Q: What does PBEsol on r²SCAN geometries give for the Na(Ti) defect in Ti5Si3 (space group P6_3/mcm, #193) (lowest-energy inequivalent site, rich limits bounded by the elemental phases or spontaneous vacancy formation, competing compounds not considered) (remark: not checked against measurements)?
A: The solution energy (Ti-rich, Na from bulk Na) is 3.01 eV and the solution energy (Si-rich, Na from bulk Na) is 1.66 eV.

Task: estimate the transition-state theory on r²SCAN+rVV10 result for tetrakis(dimethylamido)titanium adsorbed on pristine Cu(111) (0.88 nm² periodic slab, gas held at 10 Pa) (remark: crowded by its periodic images).
Answer: log10 of the equilibrium fractional coverage by the intact molecule, ignoring reactions (250 °C) -3.5

Task: estimate the RPBE result for nitrogen at the coincidence interface joining Rh(111) to bcc Ta(110) (areal solute density 1/0.75 nm⁻², commensurate 6:5 surface cells, θ = 19.5°, ε(Ta) = -0.4%, -2.4%) (remark: the same calculation in r2SCAN missed its lab check; an idealized interface, with no sites tried inside the Ta; the conductor would break within itself first).
Answer: Rice-Wang change in the work of separation per solute atom (negative if embrittling) (solute on the Rh fracture surface) 1.13 eV

Task: estimate the r²SCAN ΔSCF result for a Zn atom (with a share of the trapped electrons; neighbours O at 1.98, 2.04 and 2.19 Å; nearest metal Ga at 2.37 Å; 2.45 Å from the defect) at interstitial H (charge -1; as a hydroxyl; nearest metals Ga at 2.3 Å, Zn at 2.5 Å, Ga at 2.8 Å, Zn at 2.8 Å and Ga at 2.9 Å) in amorphous In-Ga-Zn-O (In:Ga:Zn = 1:3:2) (remark: not checked against measurements; a learned potential made the glass; metals trap two of the electrons, and in HSE06 such forms are almost never as stable as charge +1; without the cell's charged background, about 0.2 eV higher per unit of positive charge).
Answer: core-level Zn 2p binding-energy shift (relative to its element's mean in the defect-free film) 0.07 eV

Q: What does PBE0-D3(BJ)//ωB97X-D3(BJ) give for gaseous Si(SiMe3)Cl3 (name: trichloro(trimethylsilyl)silane) (remark: not checked against measurements)?
A: The adiabatic electron affinity is 0.49 eV and the anion vertical detachment energy is 2.60 eV.

Task: estimate the r²SCAN+rVV10 result for the etch step (*Si)SiF3 + H2O(g) → *SiH + SiF3(OH)(g) (H2O breaking the last Si-Si back bond; once the site has reacted with 2 F2) on F-terminated Si(100)-(2×1) (one F per dimer atom) (cell area 1.18 nm²) (remark: the saddle covers only a later part of the step).
Answer: zero-point correction to the activation barrier (from the adsorbed state) -0.01 eV and zero-point correction to the transition-state energy (relative to the separated reactants) 0.07 eV

Q: What does r²SCAN+rVV10 give for the reaction O-H* + Hf(MeCp)2Me(OMe) → O-Hf(MeCp)2(OMe)* + CH4 (Hf(MeCp)2Me(OMe) = methoxo(methyl)bis(methylcyclopentadienyl)hafnium) on amorphous TiO2 with 4.1×10¹⁴ OH/cm² (surface cell area 1.46 nm²) (remark: one patch of a glass that a learned potential made)?
A: The Bader charge of the reacting H atom at the transition state is 0.54 e, the Bader charge of the reacting Hf atom at the transition state is 2.30 e and the Bader charge of the reacting C atom at the transition state is -0.46 e.

Q: What does r²SCAN+rVV10 give for Al/1T-HfSe2 monolayer with one upper-face Se monovacancy (one Al atom, no substrate) (at the saddle point for penetration through the sheet) (remark: the spin state depends on the k-mesh)?
A: The Hirshfeld moment of Al is 0.25 μB and the net spin moment is 3 μB.

Task: estimate the ωB97M-V//ωB97X-D3(BJ) result for electron-attachment-induced NH2 loss from gas-phase ZrCl(NH2)2 giving ZrCl(NH2)⁻ (remark: not checked against measurements).
Answer: thermochemical threshold energy at 0 K 3.56 eV

Q: What does TASK give for an O vacancy with 2 Al in place of Zr and Hf beside it near the interface of orthorhombic Hf0.5Zr0.5O2(100) on amorphous SiO2 (in o-Hf0.5Zr0.5O2, 0.7 Å away from interface 1) (remark: one site in one model; one charge is only metastable; the same calculation in HSE06 missed its lab check)?
A: The transition level above valence band of orthorhombic Hf0.5Zr0.5O2 (0/-1) is 5.58 eV.

Q: What does rev-vdW-DF2 give for the reaction AlI4* → AlI3* + I* on Al-terminated θ-CuAl2(001) (remark: this method missed its lab check; an adsorbate has partly split)?
A: The activation barrier from the adsorbed reactant is 0.12 eV.

Task: estimate the r²SCAN+rVV10//rev-vdW-DF2 result for MoSi2-type Ti2Zn (space group I4/mmm, #139) (remark: not checked against measurements).
Answer: harmonic free energy of formation at 200 °C -0.182 eV/atom, harmonic free energy of formation at 300 °C -0.180 eV/atom and harmonic free energy of formation at 400 °C -0.177 eV/atom

Q: What does ωB97X-D3(BJ) give for the gas-phase protolysis Ru(EtCp)2 + CH3OH → Ru(CH3O)(EtCp) + EtCpH (EtCpH: 1-ethylcyclopentadiene)?
A: The Ru-C distance (reacting bond in the first reactant) is 2.16 Å, the Ru-C Mayer bond order (reacting bond in the first reactant) is 2.42, the Hirshfeld charge on the Ru in the first reactant is 0.30 e, the H-O distance (reacting bond in the second reactant) is 0.96 Å and the H-O Mayer bond order (reacting bond in the second reactant) is 0.98.

Q: What does B2GP-PLYP-D3(BJ)//ωB97X-D3(BJ) give for the gas-phase electron-impact dissociative ionization OsH4 + e⁻ → H⁺ + OsH3 + 2e⁻ (remark: not checked against measurements)?
A: The thermochemical threshold energy at 0 K is 16.49 eV.

Task: estimate the transition-state theory on r²SCAN+rVV10 result for the etch step CHF3(g) → CHF2 (on 2 Ru) + F (on 1 Al and 1 Ru) (CHF3 breaking its C-F bond) on clean RuAl(110) (1.00 nm² supercell) (remark: not checked against measurements; a lower path may exist; r2SCAN+rVV10's magnetism here may be an artefact).
Answer: log10 of the rate of crossing the barrier in s⁻¹ (from the gas at 1 Torr, per free site, 25 °C) -14.3, log10 of the rate of crossing the barrier in s⁻¹ (from the gas at 1 Torr, per free site, 250 °C) -6.6, log10 of the rate of crossing the barrier in s⁻¹ (from the gas at 1 Torr, per free site, 600 °C) -2.2, log10 of the rate constant of crossing the barrier in s⁻¹ (from the adsorbed state, 25 °C) -8.1, log10 of the rate constant of crossing the barrier in s⁻¹ (from the adsorbed state, 250 °C) 1.1 and log10 of the rate constant of crossing the barrier in s⁻¹ (from the adsorbed state, 600 °C) 6.1

Q: What does r2SCAN give for an O atom (bonded to 1 In and 2 Ga; 3.40 Å from the defect) at interstitial H (charge -1; as H on metal; nearest metals In at 1.9 Å, In at 2.0 Å, In at 2.8 Å, In at 3.1 Å and In at 3.4 Å) in amorphous In-Ga-Zn oxide (In:Ga:Zn = 2:2:1) (remark: such values missed their lab check; a learned potential made the glass; usually not the lowest form at this charge)?
A: The quadrupole coupling C_Q of ¹⁷O is 4.95 MHz and the field-gradient asymmetry η is 0.19.